## alpha-Al₂O₃, Hf at the Al position next to interstitial H (Hf_{Al}–Hᵢ), charge +1, spin 1/2, about C1 symmetry, nucleus: Al with 6 O at 1.84 to 2.01 Å, 3.49 Å from the atom with the most spin
HSE06 hybrid DFT results
remark: this charge is never the stable one
²⁷Al quadrupolar coupling constant: 2.94 MHz
asymmetry parameter of the electric-field-gradient (EFG) tensor: 0.37
site spin magnetisation (Voronoi-cell integration): 0.003 electrons
s contribution to the site's PAW-sphere spin magnetisation: 0.001 electrons
p-projected spin magnetization within the atom's PAW sphere: 0.001 electrons
atomic d spin population ρd (PAW sphere): 0.001 electrons

## wurtzite AlN (P63mc), Os on Al's site, charge -1, spin 1, about C3v symmetry, nucleus: Al with 4 N at 1.88 to 1.90 Å, 5.42 Å from the atom with the most spin, mean of 3 alike
r2SCAN on HSE06 geometries results
²⁷Al quadrupolar coupling constant: 2.11 MHz
site spin magnetisation (Voronoi-cell integration): 0.002 electrons